Crystal, Case, Functional, Remark, Result
w-Al0.833Mg0.083Hf0.083N with a 180° domain wall on (10-10), "IDB* boundary (zigzag), random-alloy model with 216 sites, one configuration only", PBEsol on r2SCAN+rVV10 geometries, not checked against measurements; the path didn't fully converge, average activation energy per unit wall area for moving a flat domain wall by one step 328 mJ/m²
the 180° domain wall on (010) in polar orthorhombic (Pca21) Hf0.889La0.056Ta0.056O2, "with the tetragonal pattern kept and the polar layers in register, one random arrangement of 216 sites", LDA on r2SCAN+rVV10 geometries, not checked against measurements, "mean barrier for the wall to move one step, held flat (with oxygen staying in its cation tetrahedron) 85 mJ/m²"
tetragonal Pb0.667Sr0.333TiO3 with a 180° domain wall parallel to (100), one randomly generated configuration with 180 sites, r2SCAN on r2SCAN+rVV10 geometries, not checked against measurements; its three steps pass no Sr, average activation energy per unit wall area for moving a flat domain wall by one step 27 mJ/m²